formula, symmetry, system, theory, remark, result
Co3Cu4, R-3m, "Ni substituting for Co (site 2 of 2), 16.7% Ni", r2SCAN+rVV10, -, N(E) within ~0.4 eV of EF 0.598 states/eV per atom; spin polarisation in the vicinity of the Fermi level -50.61 %; net spin magnetisation per cell 9.335 μB; largest atomic spin magnetic moment 1.915 μB
AgIn5Mg4, "P4/mmm, tetragonal", "V_Mg^{0} (site 1 of 2), 40-atom cell", DFT-PBEsol, -, N(E) within ~0.4 eV of EF 0.393 states/eV per atom
As6Ga3In4P, "P1, triclinic", "As_i^{0}, 28-atom cell", DFT-PBEsol, doubtful, net spin magnetisation per cell 0.220 μB; largest atomic spin magnetic moment 0.049 μB
Al3BN2P2, "P3m1, trigonal", "H_i^{0}, 32-atom cell", DFT-PBEsol, -, N(E) within ~0.4 eV of EF 0.053 states/eV per atom
ordered CaTa0.5Nb1.5Ru3, "I4mm, tetragonal", -, HSE12s, -, V/N 17.0 Å³ per atom
VPd2NiGe2, P21/m, -, DFT-PBEsol, -, compression modulus 176 GPa
hexagonal H3HoO3, -, "(0001) facet, 3.5 Å film", DFT-HSE06, "doubtful: the cells may be in different spin or electronic states, so their differences needn't come from the stated change", calculated VBM–CBM gap 5.64 eV
Al4Ir2NiRu, "P4mm, tetragonal", "(110) facet, 8.4 Å film", DFT-HSE06, doubtful: it includes the strain energy of another functional's geometry, specific surface energy 2.31 J m⁻²
Rb2AgCoCl6, Fm-3m, -, DFT-r2SCAN, -, a-axis lattice constant 9.896 angstrom
CaPtSi, P213, "Sn substituting for Si, 1 in 16", r2SCAN+SOC, -, N(E) within ~0.4 eV of EF 0.271 states/eV per atom
Cl6CsRe, "R-3, rhombohedral", "(11-20) facet, 14.0 Å film", DFT (LDA), doubtful: it includes the strain energy of another functional's geometry, specific surface energy 0.15 J m⁻²
AsIn3Sb2, "Cm, monoclinic", -, DFT-r2SCAN, -, a-axis lattice constant 6.105 angstrom; cell parameter along the b axis 5.918 angstrom; length of lattice vector c 18.03 angstrom
Ta3W, "P4/mmm, tetragonal", -, PET-MAD-S 1.6 (machine-learned potential), -, GH 43.36 GPa; Hill-averaged Young's modulus 119.2 GPa; mixing energy relative to W and Ta in the Im-3m structure -32.91 meV per atom; ν_VRH 0.374; aggregate compressional wave velocity VP 3.534 km s⁻¹; polycrystalline transverse sound velocity 1.583 km s⁻¹
Cu2InPt3, "Cmmm, orthorhombic", "(010) facet, 18.1 Å film", r2SCAN+SOC, -, workfunction 4.79 eV
Ag2HgSe4Sn, "Pmn2_1, orthorhombic", "Fe_Ag, 1 in 8", DFT-r2SCAN, "doubtful: the moment doesn't fit the electron count, so bands are partly filled on this k-mesh", net spin magnetisation per cell 3.25 μB; largest atomic spin magnetic moment 3.172 μB
CdIr4Mg2Si, "Fmm2, orthorhombic", -, DFT-r2SCAN, -, ρ_calc 13.69 g/cc; ⟨dNN⟩ 2.611 angstrom; average distance d_avg from Cd to the 8 nearest atoms 2.762 angstrom; average distance d_avg from Mg to the 8 nearest atoms 2.667 angstrom
Al2Co2Ni3, "C2/m, monoclinic", -, MEAM (force field), -, compression modulus 180 GPa
Ba3Mg2Zn, "P4/mmm, tetragonal", -, DFT (LDA), doubtful: it includes the strain energy of another functional's geometry, formation energy from the elements -0.05 eV/atom
GaAlAs2, P-3m1, "(11-20) surface, 7.5 Å film", DFT-PBEsol, -, specific surface energy 0.45 J m⁻²
Al4As4GaN, "Cm, monoclinic", -, r2SCAN+D3(BJ)-ATM, doubtful, static relative permittivity 12.6
orthorhombic AgInS2, -, "(100) facet, 7.0 Å film", vdW-DF2, -, ionization potential 6.16 eV
Ge3PbSe3Te, "Cm, monoclinic", -, rMS-RPBEl, "doubtful: the cells may differ in a second way, such as a distortion that only some of them made, so their differences needn't come from the stated change", calculated VBM–CBM gap 0.29 eV
Ga3YZn, -, "film, in (100) orientation,, about 8 Å thick, with Sn for the outermost Ga", DFT (LDA), doubtful, N(E) within ~0.2 eV of EF 0.427 states/eV per atom
Ir2O7Sc2, "Fd-3m, cubic", "substitutional vanadium on the Ir site, 1 in 8", DFT-r2SCAN, -, N(E) within ~0.4 eV of EF 0.334 states/eV per atom; spin polarisation in the vicinity of the Fermi level -34.58 %; net spin magnetisation per cell 4.037 μB; largest atomic spin magnetic moment 0.595 μB